Simulation summary

r2SCAN+rVV10 predicts that a shorted capacitor of tetragonal (P4mm) BaTiO3 (001) between NiO2-ended LaNiO3(001) electrodes (17 cation planes thick, ending in BaO, cubic perovskite LaNiO3 strained to fit the film, abrupt single-domain model, at the interface that the polarization points toward) (remark: not checked against measurements) has an areal number density of film Ba to electrode Ni contacts of 25.4 per nm², a minimum d(Ba–Ni) across the interface (film Ba, electrode Ni) of 3.35 Å, an interatomic distance averaged over Ba(film)···Ni(electrode) contacts of 3.35 Å, an areal number density of film Ba to electrode La contacts of 6.4 per nm², a minimum d(Ba–La) across the interface (film Ba, electrode La) of 3.67 Å and an interatomic distance averaged over Ba(film)···La(electrode) contacts of 3.67 Å.